r2SCAN ΔSCF on HSE06 geometries run on layer of (001)-oriented m-HfO2 with an amorphous SiO2 underlayer, O atom (bonded to 1 Si at 1.71 Å and 2 Hf at 2.10 to 2.12 Å; 2.1 Å from the defect's centre; 0.5 Å into the monoclinic HfO2 from the interface) at an O vacancy (charge +2; 2.6 Å into the monoclinic HfO2 from the interface) in a stack (remark: atoms' shifts narrowly missed their lab check; one small model of the interface) finished: O 1s binding energy shift with respect to the average peak position within the monoclinic HfO2 without the defect = 1.81 eV
HSE06 ΔSCF on r2SCAN geometries run on In-Ga-Zn oxide (amorphous, 4:2:3 metal atomic ratio), O atom (neighbours Zn at 2.00 Å (which has 4 O), Zn at 2.04 Å (4 O), Zn at 2.05 Å (4 O), In at 2.11 Å (4 O)), quenched sample no. 4, free of defects (remark: not checked against measurements; a learned potential made the glass) finished: O 1s binding energy relative to the average for oxygen in the defect-free film = 0.22 eV